When ordered CaHf0.5Zr0.5P2 in P2/m, no. 10 is calculated with MS-PBEl, the formation energy is -1.3 eV per atom. We ran r²SCAN on Na2CoSnI6 in R3 (remark: doubtful) and found that its stiffness matrix element C33 is 27.18 GPa, its stiffness matrix element C44 is 8.46 GPa, its Poisson's ratio ν_H in the Hill approximation is 0.324, its polycrystalline longitudinal elastic wave velocity v_l is 2.530 km/s, its shear sound speed (polycrystalline) is 1.291 km/s and its elastic Debye temperature θ_D is 130.1 K. When W3MoRu2 in P4/mmm is calculated with GGA-PBEsol, the lowest Γ-point phonon frequency excluding acoustic modes (imaginary reported as negative) is 16.28 cm^-1. When YTeBr in Pmmn, no. 59 is calculated with rVV10, the lowest Γ-point phonon frequency excluding acoustic modes (imaginary reported as negative) is 46.56 cm^-1. We ran GW (G₀W₀@HSE06) on Zn3S2Se in Cmc21, no. 36 and found that its theoretical direct gap E_g,dir is 3.714 eV. We ran mBEEF on IrCu3 in P-6m2, no. 187 (remark: doubtful) and found that its average band velocity magnitude at E_F is 5.263 10⁵ m/s. When Si4GeC3 in P-43m (-0.8% biaxial strain in the (001) plane) is calculated with PET-MAD-S 1.6 (machine-learned potential), the E(ε) − E(0) is 1.769 meV atom⁻¹ and the average in-plane stress (σ_xx + σ_yy)/2 (tensile > 0) is -2.764 GPa. When B2 TiCu in Pm-3m, no. 221 (in the TiRu lattice) is calculated with optB86b-vdW, the theoretical E_gap is 0.0 eV. We ran r²SCAN on ScAl2N3 in I-4m2, no. 119 and found that its conduction-band effective mass is 0.49 m_0. When 1T-HfS2 in P-3m1, no. 164 (+0.75% uniaxial deformation along [11-20]) is calculated with r2SCANh, the theoretical direct gap E_g,dir is 2.808 eV. We ran HSE06+D3(BJ) on C2CuN2S2 in P21/c, no. 14 and found that its magnetic moment is 0.1 μB/atom. We ran GGA-PBEsol on LaScIn2O6 in R-3, no. 148 and found that its bulk elastic modulus is 126 GPa.